Calculated properties

According to binary-encounter-Bethe (BEB) theory on G0W0 levels//ωB97X-D3(BJ), gaseous SnF4(PH3) (name: tetrafluoro(phosphine)tin) (remark: not checked against measurements) has a total electron impact ionisation cross-section at 15 eV of 0.266 Å², a total electron impact ionisation cross-section at 20 eV of 2.45 Å², a total electron impact ionisation cross-section at 30 eV of 6.34 Å², a total electron impact ionisation cross-section at 50 eV of 10.2 Å², a total electron impact ionisation cross-section at 70 eV of 11.5 Å² and a total electron impact ionisation cross-section at 100 eV of 11.9 Å². According to binary-encounter-Bethe (BEB) theory on G0W0 levels//ωB97X-D3(BJ), gaseous SeO3 (name: selenium trioxide) (remark: not checked against measurements) has a total electron impact ionisation cross-section at 15 eV of 0.309 Å², a total electron impact ionisation cross-section at 20 eV of 1.62 Å², a total electron impact ionisation cross-section at 30 eV of 3.93 Å², a total electron impact ionisation cross-section at 50 eV of 6.28 Å², a total electron impact ionisation cross-section at 70 eV of 7.11 Å² and a total electron impact ionisation cross-section at 100 eV of 7.33 Å². At the binary-encounter-Bethe (BEB) theory on G0W0 levels//ωB97X-D3(BJ) level, gaseous OF2 (name: oxygen difluoride) (remark: not checked against measurements) shows a total electron impact ionisation cross-section at 15 eV of 0.0533 Å², a total electron impact ionisation cross-section at 20 eV of 0.431 Å², a total electron impact ionisation cross-section at 30 eV of 1.61 Å², a total electron impact ionisation cross-section at 50 eV of 3.04 Å², a total electron impact ionisation cross-section at 70 eV of 3.69 Å² and a total electron impact ionisation cross-section at 100 eV of 4.04 Å². At the binary-encounter-Bethe (BEB) theory on G0W0 levels//ωB97X-D3(BJ) level, gaseous O2 (name: oxygen) (remark: not checked against measurements) shows a total electron impact ionisation cross-section at 15 eV of 0.104 Å², a total electron impact ionisation cross-section at 20 eV of 0.416 Å², a total electron impact ionisation cross-section at 30 eV of 1.28 Å², a total electron impact ionisation cross-section at 50 eV of 2.27 Å², a total electron impact ionisation cross-section at 70 eV of 2.68 Å² and a total electron impact ionisation cross-section at 100 eV of 2.86 Å².